Calculated properties

At the ωB97M-V/SMD//B3LYP-D4 with 12 explicit outer waters plus a DLPNO-CCSD(T) correction found without them level, the aqueous equilibrium [Cd(C2H3N3)(H2O)5]²⁺ ⇌ [Cd(C2H2N3)(H2O)5]⁺ + H⁺ (ligand, in any protonation state: 1,2,4-triazole) (remark: the same calculation in ωB97M-V/SMD missed its lab check; the method's mean absolute error on like measurements is 1.9 log units) shows a pKa at 25 °C of 7.2. At the RPBE on rescaled r2SCAN geometries level, a free-standing (110) slab, 0.95 nm thick, of Ir in No. 225 (7-layer slab at 300 K, current in the [001] direction) (remark: not checked against measurements) shows a ballistic conductance per width of 16.7 G₀/nm, a ballistic conductance per cross-sectional area of 1.35 ×10¹⁵ S/m², a ratio to the bulk's ballistic conductance per area of 0.671 and a ratio to the bulk's conductivity (at the same constant relaxation time) of 0.352. At the LAK on r2SCAN geometries level, an In atom (bonded to 5 O at 2.06 to 2.24 Å) in amorphous multicomponent oxide with In, Ga and Zn cations in a mole ratio of 2:1:1 (sample 5, generated by quenching, no defect introduced) (remark: such values missed their lab check, which had only other elements; a learned potential made the glass) shows a quadrupole coupling C_Q of ¹¹⁵In of 244 MHz. At the RPBE//rev-vdW-DF2 level, CH3NCH* + O* -> CH3NC* + OH* on Mo (111) shows an activation barrier from the separately adsorbed reactants of 0.55 eV. At the RPBE//r2SCAN+rVV10 level, the reaction O-Si(nPr)Cl2* + H2O → O-SiCl2(OH)* + C3H8 (co-reactant's ligand exchange; following O-H* + Si(nPr)Cl3 → O-Si(nPr)Cl2* + HCl; the grafted Si is bonded to one O of the surface) on α-cristobalite SiO2(101) with 4.9 single silanols per nm² (1.63 nm² cell) (remark: r2SCAN+rVV10 missed its lab check on barriers; a higher saddle may lie on the way) shows an activation barrier (from the adsorbed state) of 2.52 eV, a transition-state energy (relative to the separated reactants) of 2.08 eV and a reverse barrier (from the adsorbed products) of 3.19 eV. At the HSE06 level, a pair made of a Sc dopant on a Ga site and a N monovacancy (Sc_Ga–V_N) in wurtzite GaN (μ_tot(q = +2) = 1 μB, μ_tot(q = +1) = 0 μB) (remark: such values missed their lab check) shows a relaxation energy (charge +2, from the geometry of charge +1) of 0.76 eV, a Huang Rhys factor (charge +2, from the geometry of charge +1) of 32, an effective phonon energy (charge +2, along the +2/+1 configuration coordinate) of 20 meV, a relaxation energy (charge +1, from the geometry of charge +2) of 0.89 eV, a Huang Rhys factor (charge +1, from the geometry of charge +2) of 33 and an effective phonon energy (charge +1, along the +2/+1 configuration coordinate) of 24 meV. According to HSE06 (partly with r2SCAN force constants) + T-matrix and Boltzmann transport, a Li dopant on an Al site (Li_Al) in wurtzite AlN (q = -2, defect density 1×10²⁰ cm⁻³, without phonon-carrier scattering) (remark: the same calculation in r2SCAN missed its lab check on dopants that give free carriers; the defect's scattering is probably a little low) has a mean phonon-defect scattering rate (2 THz) of 0.32 ns⁻¹, a mean phonon-defect scattering rate (3 THz) of 1.6 ns⁻¹, a mean phonon-defect scattering rate (4 THz) of 5.0 ns⁻¹, a mean phonon-defect scattering rate (6 THz) of 25 ns⁻¹, a mean phonon-defect scattering rate (8 THz) of 83 ns⁻¹ and a mean phonon-defect scattering rate (12 THz) of 70 ns⁻¹. According to HSE06 ΔSCF on r2SCAN+rVV10 geometries, a Si atom (in Cl2HSi; bonded to H and 2 Cl, and to F of the surface) of reacted SiHCl3 (split into Cl2FHSi (with F from the slab, with no bond to the surface) and Cl (on Si)) on (2×1)-reconstructed Si(100) surface with each dimer atom capped by one F (coverage 0.85 × 10¹⁴ cm⁻²) (remark: not checked against measurements; other products may be lower) has a core-level Si 2p3/2 binding-energy shift (relative to Si bonded to H and 3 Cl in gaseous SiHCl3) of -0.51 eV. At the r2SCAN+rVV10//rev-vdW-DF2 level, the fragmentation of adsorbed CH3OH into CH3 and OH adspecies on Si-terminated t-WSi2(112) (remark: the same calculation in rev-vdW-DF2 missed its lab check; a structure isn't fully relaxed) shows an activation barrier from the adsorbed reactant of 0.80 eV and an energy of the transition state relative to the gas-phase reactant of -0.07 eV. According to PBEsol on rescaled r2SCAN geometries, cleavage along the (100) plane of Au in No. 225 (cleaved between atomic layers spaced 2.06 Å apart) (remark: not checked against measurements) has a relaxed work of separation (both faces together, in the 1×1 cell) of 2.37 J/m², a rigid work of separation (both faces together, unrelaxed) of 2.38 J/m² and a peak traction (in rigid separation, estimated at r2SCAN's peak opening) of 17.6 GPa. At the RPBE level, Pd in Fm-3m (in shear on (111) along [11-2], other stresses relaxed) (remark: not checked against measurements) shows an engineering shear strain at the peak stress of 19 %. According to PBEsol ΔSCF on r2SCAN+rVV10 geometries, a surface Zn atom (bonded to 3 O, and to Cl of the adsorbate; 1.5 Å below the adsorbate-free surface's top heavy atom) beside reacted Cl2 (split into Cl (on Zn) and Cl (on O and Zn)) on bare non-crystalline InGaZnO4 (coverage 0.86 × 10¹⁴ cm⁻²) (remark: its lab check passed, but had no case like this; one small patch, and a learned potential made the glass; other products may be lower) has a core-level Zn 2p3/2 binding-energy shift (relative to the substrate's own line) of 0.36 eV. According to harmonic transition-state theory on rev-vdW-DF2, the bond scission of adsorbed SiClCH3 that gives SiCH3* and Cl* on ruthenium (0001) (remark: this method missed its lab check on barriers) has a log10 of the forward rate constant in s⁻¹ (200 °C) of 12.1, a log10 of the forward rate constant in s⁻¹ (300 °C) of 12.1, a log10 of the forward rate constant in s⁻¹ (400 °C) of 12.2 and a log10 of the backward rate constant in s⁻¹ (300 °C, per site at unit coverages) of 5.4. According to ωB97M-V/SMD//B3LYP-D4, the aqueous cleavage of the Ge-Si bond of Ge(OSiH3)3-SiH3 (a cluster model of SiGe under its native oxide) by water (direct pathway with no adduct intermediate, in pure water, 3 extra water molecules treated explicitly) (remark: this method missed its lab check) has a Gibbs energy of the reactant complex relative to the separated reactants (25 °C) of 24.6 kJ/mol, a Gibbs energy of the transition state relative to the separated reactants (Ge-O forms, Ge-Si breaks and H transfer, 25 °C) of 183.6 kJ/mol and a Gibbs energy of the product complex relative to the separated reactants (25 °C) of 9.5 kJ/mol. According to r2SCAN-D4//ωB97X-D3(BJ), the gas-phase dissociative ionization e⁻ + Rh(MeCp)(CO) → Rh(CO)⁺ + MeCp + 2 e⁻ (remark: not checked against measurements; a ground state's spin is unsure) has a thermochemical threshold energy at 0 K of 10.98 eV. According to transition-state theory on HSE06-D3(BJ)//r2SCAN+rVV10, the reaction phenol → OPh* + H* (by O-H scission) on amorphous Al2O3 with 7.2 OH per 100 Å² of surface (1.11 nm² supercell, gas pressure 10 Pa) (remark: r2SCAN+rVV10 missed its lab check on sticking probabilities; a lower path may exist; includes a surface proton's move; one patch of a glass that a learned potential made; the slab has a lower form; with estimated vibrations) has a log10 of the rate constant of the reaction from the adsorbed state in s⁻¹ (250 °C) of 4.6.